Simulation summary

With r2SCAN-D4//ωB97X-D3(BJ), we obtain for the gas-phase dissociative ionization e⁻ + ZnMe(CH2Ph) → Zn(CH2Ph)⁺ + CH3 + 2 e⁻ (remark: not checked against measurements) a thermochemical threshold at 0 K of 9.55 eV.
With r2SCAN on r2SCAN+rVV10 geometries, we obtain for reacted HCOOH (split into CHO2 (on Si) and H (on Si)) on pristine p(2×2)-reconstructed Si(100) with buckled dimers (adsorbate coverage of 0.85 per nm²) (remark: other products may be lower) an adsorbate-induced vacuum level shift relative to the adsorbate-free surface of -0.20 eV.
With HISS, we obtain for an O vacancy near the interface of amorphous Al2O3 on amorphous InGaZn4O7 (1.4 Å into the amorphous InGaZn4O7 from interface 2, total charge 0, reaction: the O vacancy + H2 → 2 H on its cations) (remark: one path at one site in one model; not checked against measurements) a reverse activation energy of 1.50 eV.
With HSE, we obtain for TaReSi (space group Ima2) (r2SCAN structure, axes c < a < b) a ballistic-limit conductance per cross-sectional area, current crossing the (111) plane of 0.132 ×10¹⁵ S/m².
With PBE0-D3(BJ)//ωB97X-D3(BJ), we obtain for the gas-phase dissociative ionization e⁻ + Sc(vinyl)Cl2 → ScCl2⁺ + C2H3 + 2 e⁻ (remark: not checked against measurements) a thermochemical threshold at 0 K of 10.54 eV.
With PW6B95-D3(BJ)//ωB97X-D3(BJ) (ωB97X-V for some structures), we obtain for the product complex for the gas-phase ligand-exchange reaction MoCl₅ + BH₃ → MoHCl₄ + BH₂Cl (doublet spin state) (remark: not checked against measurements) a ΔH_298 with respect to the isolated reactants of -90.3 kJ/mol.
Calculations on the reaction Al-O + NH3 → Al-NH2 + H-O of one molecule with one Al-O bond in a-Al₂O₃ (average of 3 typical bonds) with r2SCAN+rVV10 (remark: barely checked against measurements; a learned potential made the glass; probably about 0.2 eV too low, to judge by coupled cluster on molecules; the search is unsure in glasses with a metal; at some sites the attacked bond doesn't fully break; at some sites a higher saddle may lie on the way) yield a saddle-point energy (isolated molecule + pristine glass taken as zero) of 2.41 eV.
Calculations on the etch step (*O)SiF3 + CH3F(g) → *OCH3 + SiF4(g) (CH3F breaking the last Si-O back bond; once the site has reacted with 2 HF) on amorphous SiO₂ slab terminated with OH at an areal density of 4.1 nm⁻² (reacting Si initially has nearest neighbors F at 1.56, 1.57 and 1.57 Å and O at 1.60 Å and loses its bond to the one at 1.60 Å, 1.45 nm² cell) with HSE06-D3(BJ)//r2SCAN+rVV10 (remark: one patch of a glass that a learned potential made; one site of one small amorphous model; the surface is metastable, as it has a lower form) yield a bottom of the slab's unoccupied states relative to vacuum at the end of the step, with any evolved gas removed of -1.34 eV.
Calculations on SiMe3(NMe2) adsorbed on 4H-SiC(0001), with one H on each top Si atom (undissociated, 1.02 molecules/nm²) with RPBE-D3//r2SCAN+rVV10 (remark: not checked against measurements) yield a ΔE_ads (negative means binding) of -0.45 eV.
Calculations on interstitial Pd in α-silicon nitride (space group #159) with r2SCAN with HSE06 band edges (remark: a lower state may be missing; such peaks were too low in GaN) yield a free-to-bound emission peak (radiative electron capture, initial q = +1) of 3.09 eV.
With PBE0-D3(BJ)/SMD//B3LYP-D4 with 12 explicit outer waters, we obtain for the aqueous equilibrium [Cu(CN)2(H2O)2]⁻ + CN⁻ ⇌ [Cu(CN)3]²⁻ + 2 H2O (ligand, in any protonation state: cyanide) (remark: the same calculation in ωB97M-V/SMD missed its lab check; the method's mean absolute error on like measurements is 2.2 log units) a log₁₀ K_bind (25 °C) of 7.4.
Calculations on the reaction C4H12NOSi* + H* → C4H13NOSi at a full inhibitor layer of bis(dimethylamino)dimethylsilane (bound by SiMe2(NMe2)2 + H* → SiC4H12N* + C2H7N; 1.4 per nm²) on Cu2O(100) with 5.6 bridging OH per nm² (a model of copper's native oxide) (1.43 nm² cell) with transition-state theory on optB88-vdW//r2SCAN+rVV10 (remark: r2SCAN+rVV10 missed its lab check on layers' densities and losses; a higher saddle may lie on the way; its electronic state is in doubt; the saddle may be that of another motion) yield a log10(r_net / s⁻¹) per site at 150 °C, competing reactions neglected of -21.5, a log10(r_net / s⁻¹) per site at 250 °C, competing reactions neglected of -13.7, a log10(r_net / s⁻¹) per site at 350 °C, competing reactions neglected of -8.4 and a log10(r_net / s⁻¹) per site at 450 °C, competing reactions neglected of -4.6.
Calculations on polar orthorhombic (Pca21) HfO2 with Zr on 75% of the cation sites, with the dopants filling adjacent cation planes in turn, normal to the polar phase's c axis (stress-free, Zr24Hf8O64 cell, lowest unconstrained path found for polarization reversal in 32 formula units) with r2SCAN+rVV10 (remark: not checked against measurements; its saddle is one of uniform reversal) yield a polarization reversal barrier of 51.0 meV per formula unit.
With GGA-PBEsol, we obtain for a Ti dopant on a Si site in nickel monosilicide (NiSi) (space group #62) (remark: not checked against measurements) a formation energy above that of the most favorable Ti site, at the Ni-rich extreme where the formation energy of a native defect falls to zero of 0.00 eV, a formation energy above that of the most favorable Ti site, at the Si-rich extreme where the formation energy of a native defect falls to zero of 2.13 eV and a formation energy above that of the most favorable Ti site, for chemical potentials at the middle of their allowed range of 0.07 eV.
With PBEsol ΔSCF on r2SCAN+rVV10 geometries, we obtain for a Sn atom (bonded to 4 Cl) of gaseous tin tetrachloride (SnCl4) (in the isolated-molecule limit) (remark: its calibration, in a metal, may not carry over) a Sn 3d5/2 BE (vs. E_vac, one-point calibration to experiment) of 494.72 eV.
With PBE0-D3(BJ)//ωB97X-D3(BJ), we obtain for the reactant-side complex (gas-phase protolysis, IrCl(CO)₃ + HCOOH → Ir(HCOO)(CO)₃ + HCl) (singlet state) (remark: not checked against measurements) a ΔH_298 with respect to the isolated reactants of -32.3 kJ/mol.
With GGA-PBEsol, we obtain for layered hexagonal (held flat) GaN with Lu on 25% of the cation sites (stress-free, one quasi-random Ga36Lu12N48 cell) (remark: not checked against measurements) an energy relative to the wurtzite-type (B4) structure of 275.8 meV per formula unit.
Calculations on D022 vanadium trialuminide with RPBE yield a lattice parameter a of 3.796 Å and a cell length c of 8.365 Å. Experiment gives it a = 3.78, c = 8.321 Å (D022).
With LC-ωPBE-D3(BJ)/SMD//B3LYP-D4, we obtain for Si–N bond cleavage in the silicon oxynitride cluster model Si(OSiH₃)₂(NH₂)-NHSiH₃ by HF together with H₃O⁺ in aqueous solution (with 3 extra water molecules treated explicitly, 1 mol L⁻¹ preassembled etchant, via an associative pathway) (remark: this method missed its lab check) a G(reactant complex) − G(separated reactants) at 25 °C of -12.6 kJ/mol, a Gibbs energy change at 25 °C on going from the separated reactants to transition state 1 (Si-F formation accompanied by 2 H transfers) of 3.8 kJ/mol, a Gibbs free energy of the first intermediate (adduct) relative to the separated reactants at 25 °C of -46.9 kJ/mol, a Gibbs free energy of the second transition state (H transfer) relative to the separated reactants at 25 °C of -31.1 kJ/mol, a Gibbs free energy of the second intermediate (adduct) relative to the separated reactants at 25 °C of -55.1 kJ/mol and a ΔG(isolated reactants → TS3) at 25 °C with the Si-O bond forming in TS3 of -37.9 kJ/mol.
Calculations on the aqueous cleavage of the Si-N bond of SiCl(OH)2-NHSiH3 (a cluster model of nitride with leftover Cl) by water (helped by H3PO4) (3 further explicit waters, etchant at 1 mol/L, associative path) with ωB97M-V/SMD//B3LYP-D4 (remark: this method missed its lab check) yield an electronic energy of the exit-channel complex relative to the separated-reactant asymptote of -93.5 kJ/mol.
With ωB97X-D3(BJ), we obtain for the exchange reaction TiCl₄(g) + Si₂H₆(g) → TiHCl₃(g) + SiH₃SiH₂Cl(g) a ΔS‡(298 K, 1 bar) relative to separated reactants on the singlet surface of -137.4 J/(mol K) and a zero-point energy of the singlet transition state relative to the separated reactants of 3.8 kJ/mol.
Calculations on Cu on Ba's site in tetragonal BaTiO3 (space group P4mm) with r2SCAN with HSE06 band edges (remark: the perfect host is probably unstable at 0 K; this method missed its lab check on levels) yield a zero-phonon line for electron capture in charge state +1 of 1.91 eV, a Franck–Condon relaxation energy on electron trapping by the +1 charge state of 1.01 eV, a mean phonon energy ħω for electron capture at q = +1 of 71 meV, a lower limit on the Huang–Rhys factor for electron capture by a center of charge +1 of 14.3, a classical barrier for nonradiative electron capture in the +1 charge state of 0.20 eV and a free-to-bound emission linewidth at 300 K (electron capture in charge state +1) of 0.67 eV.
With r2SCAN + dilute-defect thermodynamics with r2SCAN vibrations, we obtain for the Y vacancy in Al3 Y1 (space group #194) (remark: this method missed its lab check on diffusion in compounds) a log10 c_eq (per lattice site) at 400 °C, stoichiometric composition of -13.2, a log10 of the equilibrium defect concentration per lattice site at 400 °C with 0.2 at.% excess Al of -6.4 and a log10 of the equilibrium defect concentration per lattice site at 400 °C with 0.2 at.% excess Y of -25.9.
Calculations on the gas-phase reaction Al(nPr)3 → Al(nPr)2 + nPr with CCSD(T)//PBE0-D3(BJ) (remark: not checked against measurements) yield a bond dissociation enthalpy at 298 K of 327.7 kJ/mol.